Simulation summary

Q: What does r²SCAN give for a ruthenium substitutional on cobalt (Ru_Co) (5-fold site) in Co3RhLa2As4 (space group C222, orthorhombic) (1 in 9)?
A: The near-Fermi-level density of states (DOS, window half-width ≈ 0.4 eV) is 0.568 states/eV per atom, the spin polarization near the Fermi level is -2.00 %, the total spin moment per cell is 3.893 Bohr magnetons and the maximum site-projected spin moment is 1.444 Bohr magnetons.

Q: What does r2SCAN+D3(BJ)-ATM give for the Ce2N2Se(10-11) surface (space group P-3m1, trigonal) (15.1 Å film) (remark: doubtful: it includes the strain energy of another functional's geometry)?
A: The surface energy is 1.5 J m⁻².